formula	symmetry	case	theory	remark	result
SnCrLaO6	P-31c	-	r2SCAN+U	-	quadrupole coupling size (Cr) 38.1 MHz; highest NQR line (Cr) 19.0 MHz; field gradient Vzz (Sn) 3.89 ×10²¹ V/m²; field gradient's asymmetry (Sn) 0.00; field gradient Vzz (O) 3.74 ×10²¹ V/m²; field gradient's asymmetry (O) 0.94
Ga2MnAsO8	Cmmm	-	r2SCAN+U	-	volume 10 Å³ per atom
ReCs2Br2Cl4	I4/mmm	-	r2SCAN+rVV10	-	field gradient Vzz (Cs) 1.26 ×10²¹ V/m²; field gradient's asymmetry (Cs) 0.00; quadrupole coupling size (Cs) 0.105 MHz; highest NQR line (Cs) 0.022 MHz; field gradient Vzz (Re) 6.51 ×10²¹ V/m²; field gradient's asymmetry (Re) 0.00
PaRbCs2Se4	P2/m	-	r2SCAN+rVV10	-	elastic constant (C11) 40.8 GPa; elastic constant (C12) 14.0 GPa; elastic constant (C13) 16.1 GPa; elastic constant (C22) 53.7 GPa; elastic constant (C23) 19.1 GPa; elastic constant (C33) 50.3 GPa
AuAgHf2	P4mm	-	DFT (r2SCAN)	-	states at the Fermi level per eV per atom of its element (Hf 5d) 0.58; states at the Fermi level per eV per atom of its element (Ag 4d) 0.026; states at the Fermi level per eV per atom of its element (Au 5d) 0.042
Li6Nd(BO3)3	P21/c	-	DFT (r2SCAN)	-	hole mass (along b) 1.4 m_e; hole mass (at 9° from the normal to the bc plane) 2.6 m_e; hole mass (at 9° from c) 5.4 m_e
PtIr2Rh6	C2/m	-	DFT (r2SCAN)	metallic, and in good metals electrons carry most of the heat	bulk over shear modulus 1.77; longitudinal sound speed 5.79 km/s; transverse sound speed 3.29 km/s; mean sound speed 3.66 km/s; Debye temperature 452 K; minimum lattice thermal conductivity 1.2 W/(m K)
Rh14MnNb	P4/mmm	-	DFT (r2SCAN)	-	nearest neighbours (Mn–Rh) 2.70 Å; nearest neighbours (Nb–Rh) 2.70 Å; nearest neighbours (Rh–Rh) 2.70 Å
MnBaSbF	P4/nmm	-	GW (G0W0@r2SCAN)	-	calculated band gap 1.6 eV
Ir3NiLa2Si4	P-4m2	recoil-free γ-ray resonance absorption by iridium-193	DFT (r2SCAN)	-	mean isomer shift against Ir metal 1.02 mm/s
ZnCu2La3	Cmmm	-	DFT (r2SCAN)	-	permittivity at 633 nm (ε1) -2.3; permittivity at 633 nm (ε2) 18
Mo2W	Cmcm	-	DFT (r2SCAN)	-	states at the Fermi level per eV per atom of its element (W 5d) 0.34; states at the Fermi level per eV per atom of its element (Mo 4d) 0.44
BeCl2·4H2O	P21/c	-	r2SCAN+rVV10	-	field gradient Vzz (Be) 0.079 ×10²¹ V/m²; field gradient's asymmetry (Be) 0.45; quadrupole coupling size (Be) 0.101 MHz; highest NQR line (Be) 0.052 MHz
BN	P63/mmc	-	r2SCAN+rVV10	-	mean Bader basin volume (B) 2.0 Å³; mean Bader basin volume (N) 17.0 Å³
USr2O2N2	I4/mmm	-	r2SCAN + spin-orbit coupling	-	r2SCAN gap with the coupling 0.86 eV
YSr2S3	P-3m1	-	DFT (r2SCAN)	-	daylight through a 10 nm film 94 %; width of hyperbolic range 0.51 eV; mean interband ε2 from 800 to 2500 nm 6.1
Cd7Na6S10	Cm	-	DFT (r2SCAN)	-	formation energy -1.0 eV per atom
AlNi2ScY	Imm2	-	DFT (r2SCAN)	-	interband ε2 (0.5 eV) 67; interband ε2 (0.75 eV) 45; interband ε2 (1 eV) 30; interband ε2 (1.25 eV) 25; interband ε2 (1.5 eV) 20; interband ε2 (2 eV) 16
CaY3Zn2	P4/mmm	-	DFT (r2SCAN)	-	interband ε2 (3 eV) 8.1; interband ε2 (5 eV) 4.4
HfBi2SrO6	R3	-	r2SCAN + spin-orbit coupling	-	valence spin splitting 24 meV; conduction spin splitting 600 meV
LaY3Al2	Pmc21	-	DFT (r2SCAN)	-	reflectance (450 nm) 51 %; reflectance (550 nm) 53 %; reflectance (633 nm) 56 %; reflectance (650 nm) 57 %
Pd2Ni	C2/m	-	DFT (r2SCAN)	-	states at the Fermi level 0.66 per eV per atom
VTa2Te2Se4	P3m1	-	r2SCAN+rVV10	-	plasma frequency 1.51 eV; rms Fermi velocity 2.53 ×10⁵ m/s; resistivity times mean free path 60.2 ×10⁻¹⁶ Ω m²; lowest plasma frequency 0.25 eV; highest plasma frequency 1.84 eV; resistivity times mean free path along best axis 40.7 ×10⁻¹⁶ Ω m²
Ca4Sr3	Immm	-	DFT (r2SCAN)	-	log moment slope with log volume 0.14; hydrostatic bulk modulus 14.9 GPa